Calculated properties

BaGeS3 (P21/c) was studied in r2SCAN+rVV10, where its magnetic moment equals 0.00 μB per atom.
olivine-type calcium orthogermanate was studied in r2SCAN+rVV10, where its magnetic moment equals 0.00 μB per atom.
Zr3Be2B4 (zirconium beryllium boride) (C2/m) was studied in r²SCAN, where its magnetic moment equals 0.00 μB per atom.
FeVTe2 (iron vanadium telluride) (P21/c) was studied in r2SCAN+rVV10 (remark: the magnetic order is undecided), where its magnetic moment equals 0.00 μB per atom.
Within r²SCAN, CaAl2O4 (Cmcm) is found to have a magnetic moment of 0.00 μB per atom.
Within r²SCAN, LuCu2O4 (I41/a) is found to have a magnetic moment of 0.00 μB per atom.
Mg8Cd23ZnSe32 (magnesium cadmium zinc selenide) (P-42m) was studied in HSEsol, where its magnetic moment equals 0.00 μB per atom.
KSnO(AsO4) (Pna21) was studied in HSE, where its magnetic moment equals 0.00 μB per atom.
Mn6Co5Ga intermetallic (Cm) was studied in r²SCAN, where its magnetic moment equals 1.50 μB per atom.
Na4NpSe5 (I4/m) was studied in r²SCAN (remark: the magnetic order is undecided), where its magnetic moment equals 0.00 μB per atom.
LaCoSi (P4/nmm) was studied in r2SCAN+rVV10 (remark: the magnetic order is undecided), where its magnetic moment equals 0.00 μB per atom.
Within r²SCAN, Pd2Ag2Zn intermetallic (I4/mmm) is found to have a magnetic moment of 0.00 μB per atom.
Pr2NiIr intermetallic (P21/m) was studied in r²SCAN (remark: 4f moments left out), where its magnetic moment equals 0.00 μB per atom.
Within r²SCAN, NbCoGe (niobium cobalt germanide) (Pnma) (remark: the magnetic order is undecided) is found to have a magnetic moment of 0.00 μB per atom.
Within r²SCAN, Hf3As2 (hafnium arsenide) (Pnma) is found to have a magnetic moment of 0.00 μB per atom.
Within r²SCAN, LaY intermetallic (R3m) is found to have a magnetic moment of 0.07 μB per atom.
Within r²SCAN, NdNiSb (neodymium nickel antimonide) (F-43m) (remark: 4f moments left out) is found to have a magnetic moment of 0.00 μB per atom.
Mn3FeP4 (manganese iron phosphide) (Pm) was studied in r²SCAN, where its magnetic moment equals 0.00 μB per atom.
Within r2SCAN+rVV10, Mg2HgSe3 (magnesium mercury selenide) (Cmc21) is found to have a magnetic moment of 0.00 μB per atom.
Zr24P8H (P2) was studied in r2SCAN+rVV10, where its magnetic moment equals 0.00 μB per atom.
Within r²SCAN, CaZn2Ga (Pnma) is found to have a magnetic moment of 0.00 μB per atom.
Si53As (F-43m) was studied in HSE, where its magnetic moment equals 0.00 μB per atom.
LaPdP (lanthanum palladium phosphide) (P63/mmc) was studied in r²SCAN, where its magnetic moment equals 0.00 μB per atom.
TiNb4Mo3 intermetallic (R-3m) was studied in r²SCAN, where its magnetic moment equals 0.00 μB per atom.